Calculated properties

Task: estimate the DFT (r2SCAN) result for an O atom (bonded to 1 In, 1 Ga and 2 Zn at 1.90 to 2.12 Å) in non-crystalline In–Ga–Zn oxide with [In]:[Ga]:[Zn] = 5:1:6 (no defects, quench #2) (remark: such values missed their lab check; a learned potential made the glass).
Answer: NQCC C_Q for ¹⁷O -1.25 MHz and asymmetry parameter η of the electric field gradient tensor 0.49

Task: estimate the HSE06 on r2SCAN geometries result for an O atom (bonded to 2 In and 1 Ga; 4.00 Å from the defect) at interstitial H (charge -1; as H on metal; nearest metals Zn at 1.8 Å, In at 1.9 Å, Zn at 3.0 Å, Zn at 3.1 Å and In at 3.2 Å) in non-crystalline In–Ga–Zn oxide with [In]:[Ga]:[Zn] = 4:2:3 (remark: such values missed their lab check; a learned potential made the glass; usually not the lowest form at this charge).
Answer: NQCC C_Q for ¹⁷O 3.84 MHz

Q: What does HSE06 on r2SCAN geometries give for an O atom (bonded to 2 In and 1 Zn; to 2 In and 2 Zn without the defect; 3.03 Å from the defect) at an O vacancy holding one H (charge -1; as H on metal; the missing O was bonded to 1 In, 1 Ga and 2 Zn; nearest metals Zn at 1.8 Å, In at 2.0 Å, Ga at 2.2 Å, Zn at 2.3 Å and In at 3.4 Å) in InGaZnO4 (amorphous, quench rate = 270 K/ps) (remark: such values missed their lab check; a learned potential made the glass; it may ionize in a larger cell; metals trap two of the electrons, and in HSE06 such forms are almost never as stable as charge +1; includes a lasting rearrangement of the glass)?
A: The NQCC C_Q for ¹⁷O is 4.37 MHz.

Q: What does HSE06 on r2SCAN geometries give for an O atom (bonded to 1 In and 3 Zn; 2.06 Å from the defect) at an O vacancy (charge +2; the missing O was bonded to 2 In and 2 Zn; nearest metals Zn at 1.7 Å, In at 2.6 Å, Ga at 3.0 Å, Zn at 3.1 Å and Zn at 3.2 Å) in non-crystalline In–Ga–Zn oxide with [In]:[Ga]:[Zn] = 1:1:2 (remark: such values missed their lab check; a learned potential made the glass; includes a lasting rearrangement of the glass)?
A: The NQCC C_Q for ¹⁷O is 4.27 MHz.

Task: estimate the HSE06 on r2SCAN geometries result for an O atom (bonded to 2 Ga and 1 Zn; 3.59 Å from the defect) at interstitial H (charge +1; as a hydroxyl; nearest metals Ga at 2.3 Å, Zn at 2.3 Å, Ga at 2.4 Å, Ga at 2.6 Å and Zn at 2.8 Å) in gallium zinc oxide (amorphous, 1 Ga per 1 Zn) (remark: such values missed their lab check; a learned potential made the glass).
Answer: NQCC C_Q for ¹⁷O 6.01 MHz

Q: What does LAK on r2SCAN geometries give for an O atom (bonded to 3 In; 2.98 Å from the defect) at an O vacancy (charge +2; the missing O was bonded to 1 In and 2 Ga; nearest metals Ga at 2.1 Å, In at 2.4 Å, Ga at 2.6 Å, In at 3.3 Å and In at 3.3 Å) in indium gallium oxide (amorphous, 2 In per 1 Ga) (remark: such values missed their lab check; a learned potential made the glass; the sign means little, as η is near 1)?
A: The NQCC C_Q for ¹⁷O is 4.15 MHz.

Task: estimate the HSE06 on r2SCAN geometries result for an O atom (neighbours Zn at 1.97 Å (which has 4 O), In at 2.11 Å (6 O), In at 2.22 Å (5 O), In at 2.34 Å (6 O); 2.72 Å from the defect) at an O vacancy holding one H (charge +1; as H on metal; the missing O was bonded to 2 In and 2 Zn; nearest metals Zn at 1.8 Å, Zn at 1.9 Å, In at 2.2 Å, In at 2.6 Å and Ga at 3.4 Å) in non-crystalline In–Ga–Zn oxide with [In]:[Ga]:[Zn] = 2:1:2 (remark: such values missed their lab check; a learned potential made the glass; the sign means little, as η is near 1).
Answer: NQCC C_Q for ¹⁷O -1.78 MHz and asymmetry parameter η of the electric field gradient tensor 0.79

Q: What does LAK on r2SCAN geometries give for an O atom (bonded to 2 In and 1 Ga at 1.89 to 2.14 Å) in indium gallium oxide (amorphous, 1 In per 1 Ga) (no defects, quench #4) (remark: such values missed their lab check; a learned potential made the glass)?
A: The NQCC C_Q for ¹⁷O is 4.41 MHz.

Task: estimate the HSE06 on r2SCAN geometries result for an O atom (bonded to 2 In and 1 Ga at 1.85 to 2.13 Å) in non-crystalline In–Ga–Zn oxide with [In]:[Ga]:[Zn] = 3:1:2 (no defects, quench #4) (remark: such values missed their lab check; a learned potential made the glass).
Answer: NQCC C_Q for ¹⁷O 4.40 MHz

Task: estimate the HSE06 on r2SCAN geometries result for an O atom (bonded to 1 Ga and 3 Zn; 3.79 Å from the defect) at interstitial H (charge -1; as a hydroxyl; nearest metals Ga at 2.4 Å, Zn at 2.6 Å, In at 2.7 Å, In at 2.7 Å and Zn at 3.0 Å) in non-crystalline In–Ga–Zn oxide with [In]:[Ga]:[Zn] = 1:3:6 (remark: such values missed their lab check; a learned potential made the glass; metals trap two of the electrons, and in HSE06 such forms are almost never as stable as charge +1).
Answer: NQCC C_Q for ¹⁷O -2.71 MHz

Task: estimate the LAK on r2SCAN geometries result for an O atom (bonded to 2 In and 2 Zn; 2.93 Å from the defect) at an O vacancy (charge 0; the missing O was bonded to 4 In; nearest metals In at 2.1 Å, In at 2.2 Å, In at 2.6 Å, In at 2.7 Å and Zn at 3.3 Å) in amorphous In-Zn oxide (In:Zn = 5:1) (remark: such values missed their lab check; a learned potential made the glass; the structure isn't a minimum in HSE06).
Answer: NQCC C_Q for ¹⁷O 1.67 MHz

Task: estimate the DFT (r2SCAN) result for an O atom (bonded to 1 In, 1 Ga and 1 Zn; 3.99 Å from the defect) at an O vacancy holding two H (charge +2; as one H on metal and a hydroxyl; the missing O was bonded to 1 Ga and 3 Zn; nearest metals Zn at 1.8 Å, Zn at 1.9 Å, Zn at 2.1 Å, Ga at 2.4 Å and In at 3.4 Å) in non-crystalline In–Ga–Zn oxide with [In]:[Ga]:[Zn] = 1:2:1 (remark: such values missed their lab check; a learned potential made the glass).
Answer: NQCC C_Q for ¹⁷O 4.12 MHz and asymmetry parameter η of the electric field gradient tensor 0.63